{"compound": "thortveitite-type Sc2Ge2O7", "space_group": "C2/m", "system": "W substituting for Ge, 1 in 6", "method": "HSE06", "remark": "doubtful: two programs disagree under PBEsol", "substitution energy [eV]": 1.35}